{"compound": "otherwise H-passivated Si(001)-(2 × 1) surface", "system": "reaction CH3* + H* → CH4(g) (recombinative desorption) at facing atoms of two dimer rows (Si-CH3 and Si-H), simulation cell of area 2.36 nm²", "method": "RPBE//r2SCAN+rVV10", "remark": "r2SCAN+rVV10 missed its lab check on barriers", "activation energy [eV]": 2.85, "reverse barrier from the adsorbed products [eV]": 1.02}